Calculated properties

HfNi2As2 (space group P-3m1), (11-20) surface, 5.9 Å film by DFT-PBEsol -> surface energy 1.47 J/m2
monoclinic PtBr2I2 (space group #12), S-for-Br substitution, 1 of 10 replaced by TASK -> theoretical widest gap near the Fermi level 0.348 eV, theoretical gap between filled and empty levels 0.348 eV
monoclinic PdAu2Sn2Sb2 (space group #12) by r²SCAN+SOC (remark: doubtful: it includes the strain energy of another functional's geometry) -> energy of formation -0.22 eV/atom
cubic Y6In2C (111) surface (space group #225), slab thickness = 11.2 Å by r²SCAN+D3(BJ)-ATM+SOC (remark: doubtful: it includes the strain energy of another functional's geometry) -> surface energy 1.15 J/m2